First-principles data

compound, symmetry, functional, remark, effective mass of electrons [m₀]
Rb2LaBiTe2S2, P2/m, BLYP, -, 0.25
Ba3SrCaO5, Cm, GGA-PBEsol, -, 0.59
TlRbSe (thallium rubidium selenide), F-43m, BEEF-vdW, -, 0.62
BaYBS4, C2/m, r²SCAN, -, 0.68
Ba5S4Se, C2/m, r²SCAN, doubtful, 0.44
KRbCdZn2Se4, Cm, TASK, -, 0.35
CaGeF6, R-3m, LDA, -, 0.56
Mg2SnGeAs3P, P1, GGA-PBEsol, -, 0.08
intermetallic Rb3K2AgBi2, R-3m, r2SCAN+SOC, doubtful: the gap is so narrow that the bands may be inverted, 0.13
Hf2CN4, P-3m1, LDA, -, 1.16
SrPtTeO6, P312, r2SCAN+D3(BJ), -, 2.56
Rb2Na4Ag2SO3, Pm, HSE, -, 0.65